First-principles data

r2SCAN run on Sn3P4O14 in No. 14 finished: hole mass (at 5° from [10−1]) = 5.1 m_e, hole mass (along b) = 7.0 m_e, hole mass (at 4° from [101]) = 13 m_e